Simulation summary

Q: What does DFT-PBEsol give for AgNbO3 in Cmcm, no. 63 (uniaxial [001] strain of -0.5%)?
A: The maximum distance from Ag to its first-shell neighbors is 2.919 Å and the mean ε_trans is 0.131 %.

Task: estimate the DFT-PBEsol result for Ag3Cu3Sn2 in Pmm2, no. 25 ((001) biaxial strain, ε = -1%).
Answer: maximum distance from Ag to its first-shell neighbors 3.035 Å and out-of-plane strain normal to (001) 1.475 %

Q: What does DFT-PBE give for Ag2As2S3Te3 in Cm, no. 8 ((001) biaxial strain, ε = -0.5%)?
A: The maximum distance from Ag to its first-shell neighbors is 3.044 Å and the out-of-plane strain normal to (001) is 0.357 %.

Task: estimate the DFT-PBEsol result for Ag5CuSn2 in Pm, no. 6 (uniaxial [001] strain of -1%).
Answer: maximum distance from Ag to its first-shell neighbors 3.025 Å